Computed values

| Formula | Space group | System | Functional | Remark | Result | experiment |
|---|---|---|---|---|---|---|
| mercury phosphide HgP₂ | C2/m | - | MGGAC | - | density of electronic states g(E) within roughly 0.2 eV on either side of the Fermi level 0.320 states/eV per atom; ⟨v_F⟩ 8.818 10⁵ m/s | - |
| Zr3Ti2Cu | P4/mmm | - | HSE06 hybrid DFT | - | mean atomic volume 19.4 Å³/atom | - |
| TiSn₂S₃Se₃ | P3m1 | - | r2SCAN+D3(BJ) | - | mean atomic volume 23.4 Å³/atom | - |
| Si₂SO₃ | C2 | - | AFQMC | - | atomisation energy per atom 5.877 eV per atom | - |
| wurtzite AlP | P63mc | - | PBEsol on HSE06 bands with spin–orbit coupling | - | hole mobility within the (001) plane at 300 K 117.6 cm²/Vs; hole mobility μ_h along [001] at 300 K 82.70 cm²/Vs; average μ_h in the strain plane at 300 K 117.6 cm²/Vs; hole mobility perpendicular to the strained plane at 300 K 82.70 cm²/Vs | - |
| Ti4RuAg | P4/mmm | - | r2SCAN meta-GGA | - | lattice constant a 3.027 Å; length of lattice vector c 10.61 Å; D_calc 6.839 g/cc; average nearest-neighbor distance 2.736 Å | - |
| GaLi₂BSe₄ | I4̄ | - | SCAN+rVV10 | - | harmonic mean of the directional hole effective masses 0.449 m0 | - |
| Nb3GaC2 | P63/mmc | - | r2SCAN+SOC | - | formation energy -0.68 eV per atom | - |
| indium aluminum phosphide In₅Al₃P₈ | R3m | - | DFT (PBEsol) | doubtful | mean high-frequency relative permittivity 9.931; average κ_L at 300 K 23.97 W/m-K; κ_lat ⊥ c at 300 K 28.21 W/m-K; c-axis lattice thermal conductivity at 300 K 15.49 W/m-K; average lattice thermal conductivity of the isotopically pure crystal at 300 K 24.05 W/m-K; n_∞ (orientational average) 3.151 | - |
| barium calcium selenide Ba₃CaSe₄ | P4/mmm | under uniaxial strain of -3% in the [110] direction | r2SCAN meta-GGA | without LO-TO splitting | highest-frequency Γ mode without LO–TO splitting 188 1/cm | - |
| cesium rubidium gold iodide Cs₂Rb₂AuI₃ | Cmmm | - | DFT (PBEsol) | - | mean high-frequency relative permittivity 3.080; n_∞ (orientational average) 1.755 | - |
| L12 titanium trialuminide | Pm3̄m | under biaxial strain of -0.5% in the (001) plane | r2SCAN meta-GGA | - | D_calc 3.480 g/cc; average nearest-neighbor distance 2.783 Å; minimum first-shell distance around Al 2.783 Å; maximum first-shell Al–neighbour separation r_max 2.794 Å; lattice strain Δd/d_0 of the (001) planes 0.304 % | unstrained TiAl3 (I4/mmm): density 3.3 g/cm³ |
| magnesium cadmium zinc oxide MgCd₂ZnO₄ | Pmm2 | - | DFT (PBEsol) | - | formation energy -1.51 eV per atom | - |
| TeSe₂ | R3̄m | under biaxial strain of +1% in the (0001) plane | HSE06+D3(BJ) | - | computed band gap E_g 0.33 eV | - |
| Heusler Rh2CuSn | Fm-3m | - | r2SCAN meta-GGA | - | density of electronic states g(E) within roughly 0.2 eV on either side of the Fermi level 0.380 states/eV per atom; ⟨v_F⟩ 5.365 10⁵ m/s | - |
| Hf-Zn-In compound Hf₂ZnIn | P4/mmm | - | PET-MAD-S 1.6 (machine-learned potential) | - | c44 70.28 GPa; polycrystalline Poisson's ratio ν (Hill average) 0.294; polycrystalline longitudinal elastic wave velocity v_l 3.744 km s⁻¹; polycrystalline transverse sound velocity 2.022 km s⁻¹; Debye temperature (elastic) 249.9 K | - |